Compound  Case  Functional  Remark  Net s spin on the atom (in its PAW sphere) [electrons]  Net p spin on the atom (in its PAW sphere) [electrons]
amorphous InGaZnO4 of low density (5.24 g/cm³)  O atom (neighbours In at 2.10 Å (which has 4 O), In at 2.12 Å (5 O), In at 2.16 Å (5 O); 2.36 Å from the defect) at interstitial H (charge 0; as H on metal; nearest metals In at 2.3 Å, Ga at 3.1 Å, In at 3.1 Å, Zn at 3.2 Å and In at 3.2 Å)  LAK on r²SCAN geometries  a learned potential made the glass; this form is never the stable one in HSE06  0.004  0.072